Calculated properties

Si-doped InP (F-43m, 6.25% of P sites substituted, 1.2×10²¹ cm⁻³) (neutral dopants in a periodic supercell, lattice constants fixed at the undoped r2SCAN+rVV10 values, without SOC) was studied in TASK on r2SCAN geometries (remark: not checked against measurements; the mass is rough, as the band is strongly mixed), where its band velocity relative to the undoped band's (corrected for the array's band folding, at the Fermi surface) equals 1.03.
Within LAK on r2SCAN geometries, a Zn atom (bonded to 4 O; 2.90 Å from the defect) at interstitial H (charge -1; as H on metal; nearest metals In at 1.7 Å, Ga at 1.9 Å, Zn at 2.9 Å, Ga at 3.0 Å and Ga at 3.2 Å) in amorphous mixed oxide of indium, gallium and zinc in the atomic proportions 3:1:2 (remark: such values missed their lab check; a learned potential made the glass; usually not the lowest form at this charge) is found to have a quadrupole coupling C_Q of ⁶⁷Zn of 22.0 MHz.
Within ωB97M-V//PBE0-D3(BJ), the gas-phase reaction Ru(acac)3 + H2O → Ru(OH)(acac)2 + Hacac (acac: acetylacetonato) (remark: not checked against measurements) is found to have a reaction enthalpy at 298 K of 144.4 kJ/mol, a Gibbs energy of reaction at 298 K and 1 bar of 126 kJ/mol, a Gibbs energy of reaction at 500 K and 1 bar of 111 kJ/mol and a Gibbs energy of reaction at 700 K and 1 bar of 97 kJ/mol.
Within HSE06 on r2SCAN+rVV10 geometries, an isolated slab with 4 metal-atom layers built from bulk P42/nmc ZrO2 in the (110) orientation (top and bottom surfaces each with 2 H2O added per 26 Å², Miller indices of the 3.6 × 3.6 × 5.2 Å cell) (remark: the same calculation in r2SCAN+rVV10 missed its lab check; the bare film was held to its symmetry) is found to have an energy change from the bare film (per H2O taken up, negative if favorable) of -1.753 eV.
gaseous AuCl(C2H4) was studied in PBE0-D3(BJ), where its Au-Cl distance (centre to ligand) equals 2.237 Å, its Au-C distance (centre to ligand) equals 2.140 Å, its intrinsic atomic orbital charge on the central Au equals 0.59 e and its Bader charge on the central Au equals 0.34 e.
a pair of neutral Na and Ar atoms in vacuum (lowest-lying state found, classical elastic scattering, repulsive part of the interaction, vs. relative kinetic energy) was studied in scalar-relativistic MP2 (remark: not checked against measurements), where its momentum-transfer cross section (at 100 eV) equals 2.86 Å², its momentum-transfer cross section (at 300 eV) equals 1.45 Å², its momentum-transfer cross section (at 1000 eV) equals 0.670 Å² and its momentum-transfer cross section (at 3000 eV) equals 0.268 Å².
Within r2SCAN ΔSCF on r2SCAN+rVV10 geometries, a C atom (in C4H9S; bonded to 2 H and 2 C; the higher in binding energy of 2 such) of reacted BuSH (split into C4H9S (on Mo) and H (on Mo)) on bare Mo(110) (coverage 0.89 per nm²) (remark: its lab check passed, but had no case like this; other products may be lower) is found to have a core-level C 1s binding energy (from the Fermi level, calibrated to one measured line) of 285.04 eV.
Within DFT-r2SCAN, the Σ15 (5-12)[11-2] symmetric tilt grain boundary in rock-salt MgO (remark: from thin grains and few k-points, so it can be tenths of an eV off) is found to have a highest occupied level relative to the bulk valence band maximum of 0.14 eV and a lowest empty level relative to the bulk conduction band minimum of -1.66 eV.
monoclinic (P21/c) Hf0.5Zr0.5O2 (clamped to the polar phase's (001) plane at -1% biaxial strain, in its own lowest orientation, one quasi-random Hf16Zr16O64 cell) was studied in HSE06 on r2SCAN+rVV10 geometries (remark: not checked against measurements), where its calculated band gap equals 5.49 eV.
the hydrogen-transfer step HCOOH* + Me-amd* → HCOO* + HMe-amd* over Rh(111) (HMe-amd: N,N'-dimethylacetamidine, Me-amd: N,N'-dimethylacetamidinate) was studied in harmonic transition-state theory on rev-vdW-DF2 (remark: this method missed its lab check on barriers), where its log10 of the forward rate constant in s⁻¹ (200 °C, per site at unit coverages) equals 9.5, its log10 of the forward rate constant in s⁻¹ (300 °C, per site at unit coverages) equals 9.9, its log10 of the forward rate constant in s⁻¹ (400 °C, per site at unit coverages) equals 10.2 and its log10 of the backward rate constant in s⁻¹ (300 °C, per site at unit coverages) equals 7.7.
The etch step (*O)3Si(CH3) + H2O(g) → (*O)3Si(OH) + CH4(g) (H2O replacing CH3) on α-cristobalite SiO2 cut along the (101) plane and hydroxylated to 4.9 Q³ Si–OH groups per nm² (1.63 nm² surface cell) was studied in RPBE//r2SCAN+rVV10 (remark: not checked against measurements), where its adsorption energy before reaction (negative if bound) equals -0.38 eV, its reaction energy (from the separated reactants to the separated products) equals -1.06 eV, its reaction energy (from the separated reactants to the adsorbed products, before desorption) equals -0.97 eV and its desorption energy of the gaseous product equals -0.09 eV.
Within optB88-vdW//r2SCAN+rVV10, the reaction O-H* + HfCp(NMe2)3 → O-Hf(C5H5)(NMe2)2* + HNMe2 (HfCp(NMe2)3 = (cyclopentadienyl)tris(dimethylamido)hafnium) at a full inhibitor layer of benzenethiol (bound by PhSH + OH* → C6H5S* + H2O; 4.2 per nm²) on OH-terminated amorphous HfO2 (6.7 OH nm⁻²) (1.19 nm² supercell) (remark: not checked against measurements; a higher saddle may lie on the way; a surface atom is drawn up, over an unknown barrier; an unconfirmed saddle; one patch of a glass that a learned potential made) is found to have a transition-state energy (relative to the separated reactants) of 2.20 eV, an activation barrier (from the adsorbed state) of 3.26 eV and a shift of the transition-state energy by the inhibitor (inhibited less uninhibited surface, each at its best site) of 3.94 eV.
A hydrogen interstitial defect in wurtzite aluminum nitride (q = +1) was studied in DFT-r2SCAN (remark: rough, as an atom is too loosely held to be harmonic), where its on-site force constant of H (softest direction) equals 0.9 eV/Å², its on-site force constant of H (intermediate direction) equals 0.9 eV/Å² and its on-site force constant of H (stiffest direction) equals 45.4 eV/Å².
a pair of neutral Si and Fe atoms in vacuum (head-on approach along the lowest potential curve found, at the stated c.m. energy) was studied in scalar-relativistic r2SCAN (remark: not checked against measurements), where its distance of closest approach (at 1000 eV) equals 0.4497 Å and its distance of closest approach (at 3000 eV) equals 0.2974 Å.
Platinum replacing aluminum in CuAu-I Ga0.5Al0.5As (atomically ordered alloy) was studied in r2SCAN with HSE06 band edges (remark: a charge may not be stable), where its highest stable charge equals 2 e and its lowest stable charge equals -2 e.
Within DFT-r2SCAN, Sr3Al2Ge2 [Immm] (r2SCAN structure, axes a < b < c) is found to have a ballistic conductance per area (across the (111) plane) of 0.220 ×10¹⁵ S/m².